Simulation summary

At the HSE level, a phosphorus substitutional on aluminum (PAl) in corundum (alumina) (charge +1, spin 1/2, about C3 symmetry, nucleus: Al with 6 O at 1.84 to 1.96 Å, 3.17 Å from the atom with the most spin, mean of 3 alike) (remark: this charge is never the stable one; the isotropic part lacks core polarization) shows an aluminum-27 A-tensor principal value closest to zero of 2.83 MHz, an intermediate-magnitude principal value of the ²⁷Al hyperfine tensor of 3.14 MHz and a ²⁷Al principal hyperfine constant Aii (largest in magnitude) of 4.75 MHz.
At the HSE level, the oxygen–vacancy complex (ON–VAl) in w-aluminum nitride (charge -1, spin 1/2, about C1 symmetry, nucleus: Al with 4 N at 1.87 to 1.90 Å, 1.87 Å from the atom with the most spin) (remark: the isotropic part lacks core polarization) shows an aluminum-27 A-tensor principal value closest to zero of -26.4 MHz, an intermediate-magnitude principal value of the ²⁷Al hyperfine tensor of -29.2 MHz and a ²⁷Al principal hyperfine constant Aii (largest in magnitude) of -29.6 MHz.